First-principles data

formula & symmetry & case & functional & remark & substitution energy [eV] \\
\hline
Al3MoRu4 & I4/mmm & substitutional Cu impurity at the Ru site (Cu_Ru), site fraction 1/16 & SG4 & doubtful & 0.74 \\
Mo6TiV & P4/mmm & substitutional W impurity at the vanadium site (W_V), site fraction 1/4 & PBEsol & - & 0.14 \\
Sc2Si3 & Fdd2 & substitutional Lu impurity at the Sc site (Lu_Sc), site fraction 1/12 & r2SCAN+SOC & doubtful: it includes the strain energy of another functional's geometry & 0.10 \\
moncheite (PtTe2) & - & substitutional P impurity at the Pt site (P_Pt), site fraction 1/9 & HSE06 & doubtful & 2.11 \\
Cu3MgNi2 & P6/mmm & substitutional Zn impurity at the Mg site (Zn_Mg), site fraction 1/6 & SCAN & doubtful: it includes the strain energy of another functional's geometry & 0.74 \\
Au3Sb2 & R-3m & substitutional Pb impurity at the Sb site (Pb_Sb), site fraction 1/14 & HSE06 & - & -0.13 \\
AlN3Zr4 & P63/mmc & substitutional S impurity at the N site (S_N) (site 1 of 2), site fraction 1/18 & optPBE-vdW & doubtful: it includes the strain energy of another functional's geometry & 2.07 \\
MgYZn & P31m & Cd substituting for Mg, 1 in 9 & vdW-DF3-opt2 & doubtful: it includes the strain energy of another functional's geometry & -0.37 \\
FeV3 & Pm-3n & substitutional Co impurity at the Fe site (Co_Fe), site fraction 1/8 & PET-OMat-S (machine-learned potential) & - & -0.09 \\
IrO6W & Fm-3m & substitutional Mo impurity at the W site (Mo_W), site fraction 1/4 & r2SCAN+rVV10 & doubtful: the cells may be in different spin or electronic states, so their differences needn't come from the stated change & 0.56 \\
Ca2Ga4Pd3Pt & C222 & substitutional Zn impurity at the Ga site (Zn_Ga) (site 2 of 3), site fraction 1/12 & GAM & doubtful: it includes the strain energy of another functional's geometry & 0.47 \\
BaIr2Sn2 & Cmme & substitutional Ge impurity at the Sn site (Ge_Sn) (4-fold site), site fraction 1/12 & r2SCAN+SOC & - & 0.05 \\
As5Ga7PSb & P1 & substitutional Pb impurity at the Ga site (Pb_Ga) (site 3 of 7), site fraction 1/14 & AM05 & doubtful: it includes the strain energy of another functional's geometry & 1.55 \\
Hf4Mn & I4/m & Ti substituting for Hf, 1 in 20 & LDA & doubtful: it includes the strain energy of another functional's geometry & -0.06 \\
MnSe6Ti2 & C2/m & substitutional In impurity at the Ti site (In_Ti), site fraction 1/6 & rVV10 & - & 2.86 \\
Hf2S & P63/mmc & substitutional C impurity at the S site (C_S), site fraction 1/8 & r²SCAN & - & 2.39 \\
BeTe8Zn7 & Amm2 & substitutional In impurity at the Zn site (In_Zn) (site 1 of 4), site fraction 1/14 & r²SCAN & - & 1.46 \\
MnNb3Se6 & P6322 & substitutional Ti impurity at the Nb site (Ti_Nb) (site 2 of 2), site fraction 1/12 & HSE06 & doubtful: it includes the strain energy of another functional's geometry & 0.00 \\
Ruddlesden–Popper O7Sr3Ti2 & I4/mmm & substitutional As impurity at the O site (As_O) (site 2 of 3), site fraction 1/14 & r²SCAN & - & 6.41 \\
La3Ru & Pnma & substitutional Os impurity at the Ru site (Os_Ru), site fraction 1/8 & optB86b-vdW & doubtful: it includes the strain energy of another functional's geometry & 0.20 \\
Al3As4In4P3 & Cm & substitutional Si impurity at the Al site (Si_Al) (site 2 of 3), site fraction 1/9 & LDA & doubtful: it includes the strain energy of another functional's geometry & 1.72 \\
SZr & P4/nmm & substitutional Pb impurity at the Zr site (Pb_Zr), site fraction 1/16 & PET-OMAD-S (machine-learned potential) & - & 3.53 \\
BNi2 & I4/mcm & substitutional Fe impurity at the Ni site (Fe_Ni), site fraction 1/16 & r2SCAN-L & doubtful: it includes the strain energy of another functional's geometry & 0.31 \\
NaAg3TiTe4 & P-43m & Hg substituting for Ag, 1 in 12 & AM05 & doubtful: it includes the strain energy of another functional's geometry & 0.64 \\